With r2SCAN+rVV10, we obtain for a free-standing TiO2(100) thin film (rutile, P42/mnm, 6 cation layers) ((2×2) cell, NH-for-O substitution at a coverage of 3 per 54 Å² on each side) (remark: not checked against measurements; these methods wrongly put other TiO2 phases below rutile) an energy relative to the bulk rutile (P42/mnm) phase and free NH3 and H2O at 0 K of 598.4 meV per cation.

With CCSD(T)//ωB97X-D3(BJ), we obtain for the electron-impact fragmentation of OsF4 gas into the cation OsF3⁺ and the atomic anion F⁻ (remark: not checked against measurements; a ground state's spin is unsure) a thermochemical threshold energy at 0 K of 10.73 eV.

With B2GP-PLYP-D3(BJ)//ωB97X-D3(BJ), we obtain for the gas-phase dissociative ionization e⁻ + SiF2(SMe) → SiF(SMe)⁺ + F + 2 e⁻ (remark: not checked against measurements) a thermochemical threshold energy at 0 K of 13.55 eV.

With RPBE//rev-vdW-DF2, we obtain for NH2N* → NH2* + N* on Mo(111) an activation barrier from the adsorbed reactant of 0.24 eV.

With HSE06 (partly with r2SCAN force constants) + T-matrix and Boltzmann transport, we obtain for Y substituting for Zn in O1 Zn1 (+1 charge state, 1 × 10²⁰ defects per cm³, excluding scattering by free carriers, isotropic average) (remark: the same calculation in r2SCAN missed its lab check on dopants that give free carriers; the defect's scattering is probably a little low) a lattice thermal conductivity at 200 K of 52.7 W/(m K), a lattice thermal conductivity at 400 K of 26.8 W/(m K) and a lattice thermal conductivity at 600 K of 17.6 W/(m K).

With scalar-relativistic MP2, we obtain for a pair of neutral Sc and Sn atoms in vacuum (lowest state identified, atoms colliding head-on, vs. initial relative kinetic energy) (remark: not checked against measurements) a distance of closest approach (at 1000 eV) of 0.605 Å and a distance of closest approach (at 3000 eV) of 0.4156 Å.

Calculations on OH⁻-mediated In–N bond scission in the InN model cluster InCl2(H2O)-NH2 in water (hydrolysis in 1 M etchant with 3 extra explicit solvent waters) with ωB97M-V/SMD//B3LYP-D4 (remark: this method missed its lab check; the metal has fewer neighbors than in many solids, so may react far more easily than its film; the metal may hold too few waters; ωB97M-V's barriers on metals are below measured ones) yield a gas-phase electronic part of the Gibbs energy barrier at 25 °C of 22.4 kJ/mol, a continuum solvation part of the Gibbs energy barrier at 25 °C of 20.1 kJ/mol, a zero-point part of the Gibbs energy barrier at 25 °C of -2.2 kJ/mol, a thermal enthalpy part of the Gibbs energy barrier at 25 °C of -1.1 kJ/mol and an entropic (-TΔS) part of the Gibbs energy barrier at 25 °C of 2.1 kJ/mol.

Calculations on the H-O pair (H_i–O_i) in β-Si3N4 (charge 0, spin 1/2, about C1 symmetry, nucleus: O with 1 H at 0.97 Å, part of the defect and with the most spin) with HSE06 hybrid DFT (remark: this charge is never the stable one) yield a net p spin on the atom (in its PAW sphere) of 0.542 electrons.